compound  system  functional  remark  result
amorphous mixed oxide of indium, gallium and zinc in the atomic proportions 2:1:1  O atom (bonded to 1 In and 3 Zn; 3.19 Å from the defect) at an O vacancy (charge 0; the missing O was bonded to 1 In, 1 Ga and 2 Zn; nearest metals In at 1.5 Å, Ga at 1.8 Å, Zn at 1.8 Å, Zn at 2.8 Å and Ga at 3.7 Å)  HSE06 on r2SCAN geometries  such values missed their lab check; a learned potential made the glass  quadrupole coupling C_Q of ¹⁷O 1.83 MHz
amorphous InGaZnO4  O atom (neighbours Ga at 1.84 Å (which has 4 O), Ga at 1.84 Å (4 O), Zn at 2.03 Å (4 O); 3.77 Å from the defect) at an O vacancy (charge 0; the missing O was bonded to 1 In and 2 Ga; nearest metals Ga at 1.9 Å, In at 2.2 Å, Ga at 3.0 Å, In at 3.0 Å and Zn at 3.5 Å)  LAK on r2SCAN geometries  such values missed their lab check; a learned potential made the glass; includes a lasting rearrangement of the glass  quadrupole coupling C_Q of ¹⁷O 4.95 MHz; field-gradient asymmetry η 0.72